Computed values

* In<sub>5</sub>P<sub>2</sub>AsSb<sub>2</sub> (Cm, #8), neutral indium vacancy (V<sub>In</sub>) (next to 1 As and 3 Sb), 30-atom supercell, elemental reference states: r2SCAN+D3(BJ) (remark: doubtful: it includes the strain energy of another functional's geometry) formation enthalpy 2.33 eV
* cubic strontium fluoride(1 1 1) surface, 13.3 Å thin film: HSE06 E<sub>vac</sub> − E<sub>VBM</sub> 9.30 eV [experiment: SrF2 (Fm-3m): ionisation energy 10.96 eV (printed as work function, counted from valence band top)]